formula, symmetry, theory, hyperbolic window width [eV], "mean ε2 over 800–2500 nm (interband only, no Drude term)"
NbS, P-6m2, r2SCAN, 0.00, 22
Hf3NbPd2, P4/mmm, r2SCAN, 0.00, 43
Fe3Ga, I4/mmm, r2SCAN, 0.00, 21
Cu4 Ge3 Sb1 Sr2, P-4m2, r2SCAN, 0.00, 33
NdAuGe (neodymium gold germanide), P6_3mc, r2SCAN, 0.00, 23
intermetallic Sr2Pd3AgIn4, P-4m2, r2SCAN, 0.00, 37
intermetallic ScMg4Rh5, P4/mmm, r2SCAN, 0.00, 21
intermetallic YPt2In7, I4/mmm, r2SCAN, 0.00, 51
intermetallic Ba2RhPd3Sn4, P-4m2, r2SCAN, 0.00, 36
intermetallic CaPdAl3, Pnma, r2SCAN, 0.00, 44
intermetallic ScAg2, Cmcm, r2SCAN, 0.00, 28
intermetallic Y5RhZn4, P4/mmm, r2SCAN, 0.00, 19
intermetallic LaRhGa5, P4/mmm, r2SCAN, 0.00, 32
YPdAs2 (yttrium palladium arsenide), P4/nmm, r2SCAN, 0.00, 47
intermetallic NbW2, I4/mmm, r2SCAN, 0.00, 41
intermetallic Ti3MoPd, Cmcm, r2SCAN, 0.00, 60
intermetallic Hf2ZrGa, P4/mmm, r2SCAN, 0.00, 50
intermetallic Ba2Mg6AgGa, R-3m, r2SCAN, 0.00, 37
intermetallic Ga5Sn, Immm, r2SCAN, 0.00, 71
La2NiPd3Ge4 (lanthanum nickel palladium germanide), P-4m2, r2SCAN, 0.00, 32
intermetallic CaMg2Zn10, Fmmm, r2SCAN, 0.00, 65
Ni5AgGa4, P4/mmm, r2SCAN, 0.00, 18
intermetallic CaHf2Pd3, P4/mmm, r2SCAN, 0.00, 27
intermetallic MnCo3, P-6m2, r2SCAN, 0.00, 40